First-principles data

Q: What does r2SCAN give for Ni$_{3}$PtO (Pm$\bar{3}$m, cubic)?
A: The bare Drude plasma energy is 3.95 eV, the plasmonic figure of merit −ε′/ε″ at 633 nm is 0.30, the opaque-surface solar absorptance α$_{sol}$ is 40 %, the luminous transmittance T$_{lum}$ for a 10 nm thin film is 27 % and the average imaginary part of the interband relative permittivity (800–2500 nm) is 39.

Q: What does r2SCAN give for Zr3SiC2 (P63/mmc)?
A: The bare Drude plasma energy is 4.54 eV, the minimum Drude plasma frequency over polarization directions is 4.20 eV, the energy of the lowest-lying plasmon is 19.43 eV, the opaque-surface solar absorptance α$_{sol}$ is 46 %, the luminous transmittance T$_{lum}$ for a 10 nm thin film is 25 % and the bandwidth of hyperbolic dispersion is 0.00 eV.

Task: estimate the r2SCAN result for Ba$_{2}$Au$_{4}$Ga$_{3}$Sn (P$\bar{4}$m2, tetragonal).
Answer: bare Drude plasma energy 4.32 eV, minimum Drude plasma frequency over polarization directions 2.99 eV, energy of the lowest-lying plasmon 10.88 eV, plasmonic figure of merit −ε′/ε″ at 633 nm 0.54, opaque-surface solar absorptance α$_{sol}$ 36 % and luminous transmittance T$_{lum}$ for a 10 nm thin film 26 %

Task: estimate the r2SCAN result for SrAg10Al2 (Fmmm).
Answer: bare Drude plasma energy 5.20 eV, minimum Drude plasma frequency over polarization directions 4.82 eV, energy of the lowest-lying plasmon 7.39 eV, plasmonic figure of merit −ε′/ε″ at 633 nm 1.5, opaque-surface solar absorptance α$_{sol}$ 22 % and luminous transmittance T$_{lum}$ for a 10 nm thin film 32 %

Task: estimate the r2SCAN result for Ti$_{2}$IrN (R$\bar{3}$m, rhombohedral).
Answer: bare Drude plasma energy 5.30 eV, minimum Drude plasma frequency over polarization directions 3.15 eV, energy of the lowest-lying plasmon 11.96 eV, plasmonic figure of merit −ε′/ε″ at 633 nm 0.16, opaque-surface solar absorptance α$_{sol}$ 38 % and luminous transmittance T$_{lum}$ for a 10 nm thin film 20 %

Q: What does r2SCAN give for SrNi$_{4}$Sn$_{6}$ (I$\bar{4}$2m, tetragonal)?
A: The bare Drude plasma energy is 3.73 eV, the minimum Drude plasma frequency over polarization directions is 3.46 eV, the energy of the lowest-lying plasmon is 14.06 eV, the opaque-surface solar absorptance α$_{sol}$ is 40 %, the luminous transmittance T$_{lum}$ for a 10 nm thin film is 20 % and the bandwidth of hyperbolic dispersion is 0.00 eV.

Task: estimate the r2SCAN result for Sc$_{2}$ZrPt$_{9}$ (P4/mmm, tetragonal).
Answer: bare Drude plasma energy 4.12 eV, minimum Drude plasma frequency over polarization directions 4.05 eV, energy of the lowest-lying plasmon 12.39 eV, opaque-surface solar absorptance α$_{sol}$ 44 %, luminous transmittance T$_{lum}$ for a 10 nm thin film 11 % and bandwidth of hyperbolic dispersion 0.00 eV

Q: What does r2SCAN give for Cu$_{2}$AuZn$_{2}$ (C2/m, monoclinic)?
A: The bare Drude plasma energy is 8.43 eV, the minimum Drude plasma frequency over polarization directions is 7.36 eV, the plasmonic figure of merit −ε′/ε″ at 633 nm is 3.2, the opaque-surface solar absorptance α$_{sol}$ is 20 %, the luminous transmittance T$_{lum}$ for a 10 nm thin film is 45 % and the bandwidth of hyperbolic dispersion is 0.00 eV.

Q: What does r2SCAN give for Pd$_{2}$ZnIn$_{2}$ (P$\bar{3}$m1, trigonal)?
A: The bare Drude plasma energy is 6.58 eV, the minimum Drude plasma frequency over polarization directions is 6.04 eV, the energy of the lowest-lying plasmon is 12.35 eV, the plasmonic figure of merit −ε′/ε″ at 633 nm is 0.04, the opaque-surface solar absorptance α$_{sol}$ is 36 % and the luminous transmittance T$_{lum}$ for a 10 nm thin film is 31 %.

Q: What does r2SCAN give for Sc$_{3}$MgPd$_{2}$ (P4/mmm, tetragonal)?
A: The bare Drude plasma energy is 4.60 eV, the minimum Drude plasma frequency over polarization directions is 3.44 eV, the energy of the lowest-lying plasmon is 11.39 eV, the plasmonic figure of merit −ε′/ε″ at 633 nm is 0.51, the opaque-surface solar absorptance α$_{sol}$ is 40 % and the luminous transmittance T$_{lum}$ for a 10 nm thin film is 45 %.

Q: What does r2SCAN give for Ca$_{5}$Ag$_{2}$Sn$_{5}$ (C2/m, monoclinic)?
A: The bare Drude plasma energy is 3.54 eV, the minimum Drude plasma frequency over polarization directions is 3.45 eV, the energy of the lowest-lying plasmon is 12.01 eV, the opaque-surface solar absorptance α$_{sol}$ is 49 %, the luminous transmittance T$_{lum}$ for a 10 nm thin film is 26 % and the bandwidth of hyperbolic dispersion is 0.00 eV.

Task: estimate the r2SCAN result for YSc$_{3}$Pd$_{8}$Sn$_{4}$ (R$\bar{3}$m, rhombohedral).
Answer: bare Drude plasma energy 3.99 eV, minimum Drude plasma frequency over polarization directions 3.61 eV, energy of the lowest-lying plasmon 12.96 eV, plasmonic figure of merit −ε′/ε″ at 633 nm 0.37, opaque-surface solar absorptance α$_{sol}$ 46 % and luminous transmittance T$_{lum}$ for a 10 nm thin film 42 %

Q: What does r2SCAN give for LaTi$_{2}$Pt$_{2}$ (I4/mmm, tetragonal)?
A: The bare Drude plasma energy is 4.25 eV, the minimum Drude plasma frequency over polarization directions is 3.72 eV, the energy of the lowest-lying plasmon is 12.39 eV, the plasmonic figure of merit −ε′/ε″ at 633 nm is 0.19, the opaque-surface solar absorptance α$_{sol}$ is 45 % and the luminous transmittance T$_{lum}$ for a 10 nm thin film is 27 %.

Q: What does r2SCAN give for Sc$_{3}$Au$_{2}$Ga (P4/mmm, tetragonal)?
A: The bare Drude plasma energy is 4.21 eV, the minimum Drude plasma frequency over polarization directions is 3.53 eV, the energy of the lowest-lying plasmon is 12.57 eV, the plasmonic figure of merit −ε′/ε″ at 633 nm is 0.19, the opaque-surface solar absorptance α$_{sol}$ is 44 % and the luminous transmittance T$_{lum}$ for a 10 nm thin film is 34 %.

Q: What does r2SCAN give for LaRhGa2 (Cmcm)?
A: The bare Drude plasma energy is 3.92 eV, the minimum Drude plasma frequency over polarization directions is 3.81 eV, the energy of the lowest-lying plasmon is 13.69 eV, the plasmonic figure of merit −ε′/ε″ at 633 nm is 0.03, the opaque-surface solar absorptance α$_{sol}$ is 43 % and the luminous transmittance T$_{lum}$ for a 10 nm thin film is 24 %.

Q: What does r2SCAN give for CaZrPt$_{2}$As$_{2}$ (P6$_{3}$/mmc, hexagonal)?
A: The bare Drude plasma energy is 3.17 eV, the minimum Drude plasma frequency over polarization directions is 3.09 eV, the energy of the lowest-lying plasmon is 14.57 eV, the opaque-surface solar absorptance α$_{sol}$ is 57 %, the luminous transmittance T$_{lum}$ for a 10 nm thin film is 41 % and the bandwidth of hyperbolic dispersion is 0.00 eV.

Q: What does r2SCAN give for Mo$_{2}$OsB$_{2}$ (Pnnm, orthorhombic)?
A: The bare Drude plasma energy is 3.83 eV, the minimum Drude plasma frequency over polarization directions is 3.23 eV, the plasmonic figure of merit −ε′/ε″ at 633 nm is 0.09, the opaque-surface solar absorptance α$_{sol}$ is 36 %, the luminous transmittance T$_{lum}$ for a 10 nm thin film is 16 % and the bandwidth of hyperbolic dispersion is 0.00 eV.

Task: estimate the r2SCAN result for VMoNiIr (Pmmm, orthorhombic).
Answer: bare Drude plasma energy 5.85 eV, minimum Drude plasma frequency over polarization directions 5.70 eV, energy of the lowest-lying plasmon 12.70 eV, opaque-surface solar absorptance α$_{sol}$ 33 %, luminous transmittance T$_{lum}$ for a 10 nm thin film 9 % and bandwidth of hyperbolic dispersion 0.00 eV

Task: estimate the r2SCAN result for MgPd4Pt4 (I4/mmm).
Answer: bare Drude plasma energy 5.64 eV, minimum Drude plasma frequency over polarization directions 5.41 eV, energy of the lowest-lying plasmon 22.61 eV, plasmonic figure of merit −ε′/ε″ at 633 nm 1.1, opaque-surface solar absorptance α$_{sol}$ 24 % and luminous transmittance T$_{lum}$ for a 10 nm thin film 24 %

Q: What does r2SCAN give for Ca4Rh3C5 (C2/m)?
A: The bare Drude plasma energy is 2.22 eV, the minimum Drude plasma frequency over polarization directions is 0.41 eV, the energy of the lowest-lying plasmon is 11.93 eV, the opaque-surface solar absorptance α$_{sol}$ is 58 %, the luminous transmittance T$_{lum}$ for a 10 nm thin film is 47 % and the bandwidth of hyperbolic dispersion is 0.22 eV.

Task: estimate the r2SCAN result for Sc$_{2}$PtCuAl$_{4}$ (Amm2, orthorhombic).
Answer: bare Drude plasma energy 3.30 eV, minimum Drude plasma frequency over polarization directions 2.11 eV, energy of the lowest-lying plasmon 15.71 eV, plasmonic figure of merit −ε′/ε″ at 633 nm 0.12, opaque-surface solar absorptance α$_{sol}$ 44 % and luminous transmittance T$_{lum}$ for a 10 nm thin film 23 %

Task: estimate the r2SCAN result for Ca$_{3}$Pd$_{2}$Cu$_{7}$ (R$\bar{3}$m, rhombohedral).
Answer: bare Drude plasma energy 4.79 eV, energy of the lowest-lying plasmon 8.55 eV, plasmonic figure of merit −ε′/ε″ at 633 nm 0.62, opaque-surface solar absorptance α$_{sol}$ 33 %, luminous transmittance T$_{lum}$ for a 10 nm thin film 38 % and bandwidth of hyperbolic dispersion 0.00 eV

Q: What does r2SCAN give for YMg$_{4}$Rh (Pmma, orthorhombic)?
A: The bare Drude plasma energy is 3.71 eV, the minimum Drude plasma frequency over polarization directions is 2.64 eV, the energy of the lowest-lying plasmon is 11.00 eV, the plasmonic figure of merit −ε′/ε″ at 633 nm is 0.61, the opaque-surface solar absorptance α$_{sol}$ is 34 % and the luminous transmittance T$_{lum}$ for a 10 nm thin film is 33 %.

Task: estimate the r2SCAN result for Ag$_{3}$Ga$_{5}$ (Imm2, orthorhombic).
Answer: bare Drude plasma energy 6.92 eV, minimum Drude plasma frequency over polarization directions 5.86 eV, energy of the lowest-lying plasmon 12.50 eV, plasmonic figure of merit −ε′/ε″ at 633 nm 1.3, opaque-surface solar absorptance α$_{sol}$ 17 % and luminous transmittance T$_{lum}$ for a 10 nm thin film 16 %

Q: What does r2SCAN give for ScCuAu$_{4}$Al$_{2}$ (R$\bar{3}$m, rhombohedral)?
A: The bare Drude plasma energy is 5.84 eV, the minimum Drude plasma frequency over polarization directions is 5.47 eV, the energy of the lowest-lying plasmon is 11.92 eV, the plasmonic figure of merit −ε′/ε″ at 633 nm is 0.76, the opaque-surface solar absorptance α$_{sol}$ is 29 % and the luminous transmittance T$_{lum}$ for a 10 nm thin film is 32 %.

Q: What does r2SCAN give for TiPtCu (Cmcm)?
A: The bare Drude plasma energy is 4.04 eV, the minimum Drude plasma frequency over polarization directions is 2.46 eV, the energy of the lowest-lying plasmon is 14.08 eV, the opaque-surface solar absorptance α$_{sol}$ is 46 %, the luminous transmittance T$_{lum}$ for a 10 nm thin film is 19 % and the bandwidth of hyperbolic dispersion is 0.00 eV.

Task: estimate the r2SCAN result for YbCdPb (P$\bar{6}$2m, hexagonal).
Answer: bare Drude plasma energy 1.79 eV, minimum Drude plasma frequency over polarization directions 1.72 eV, energy of the lowest-lying plasmon 11.41 eV, opaque-surface solar absorptance α$_{sol}$ 42 %, luminous transmittance T$_{lum}$ for a 10 nm thin film 15 % and bandwidth of hyperbolic dispersion 0.00 eV

Q: What does r2SCAN give for SrAg$_{2}$Al$_{10}$ (Fmmm, orthorhombic)?
A: The bare Drude plasma energy is 6.27 eV, the minimum Drude plasma frequency over polarization directions is 5.00 eV, the energy of the lowest-lying plasmon is 13.94 eV, the plasmonic figure of merit −ε′/ε″ at 633 nm is 0.84, the opaque-surface solar absorptance α$_{sol}$ is 20 % and the luminous transmittance T$_{lum}$ for a 10 nm thin film is 12 %.

Q: What does r2SCAN give for Pd2PtSi (Fmmm)?
A: The bare Drude plasma energy is 2.93 eV, the minimum Drude plasma frequency over polarization directions is 2.69 eV, the plasmonic figure of merit −ε′/ε″ at 633 nm is 0.06, the opaque-surface solar absorptance α$_{sol}$ is 41 %, the luminous transmittance T$_{lum}$ for a 10 nm thin film is 18 % and the bandwidth of hyperbolic dispersion is 0.00 eV.

Q: What does r2SCAN+rVV10 give for Ba4In6Bi7 (Im-3m)?
A: The bare Drude plasma energy is 2.97 eV, the energy of the lowest-lying plasmon is 10.63 eV, the plasmonic figure of merit −ε′/ε″ at 633 nm is 0.17, the opaque-surface solar absorptance α$_{sol}$ is 36 %, the luminous transmittance T$_{lum}$ for a 10 nm thin film is 20 % and the average imaginary part of the interband relative permittivity (800–2500 nm) is 51.

Q: What does r2SCAN give for Y2RhAu (P4/mmm)?
A: The bare Drude plasma energy is 6.23 eV, the minimum Drude plasma frequency over polarization directions is 6.16 eV, the energy of the lowest-lying plasmon is 11.10 eV, the plasmonic figure of merit −ε′/ε″ at 633 nm is 0.53, the opaque-surface solar absorptance α$_{sol}$ is 39 % and the luminous transmittance T$_{lum}$ for a 10 nm thin film is 45 %.

Q: What does r2SCAN give for Ni$_{2}$PtGe$_{4}$ (R$\bar{3}$m, rhombohedral)?
A: The bare Drude plasma energy is 6.30 eV, the minimum Drude plasma frequency over polarization directions is 4.81 eV, the energy of the lowest-lying plasmon is 17.92 eV, the plasmonic figure of merit −ε′/ε″ at 633 nm is 0.07, the opaque-surface solar absorptance α$_{sol}$ is 38 % and the luminous transmittance T$_{lum}$ for a 10 nm thin film is 25 %.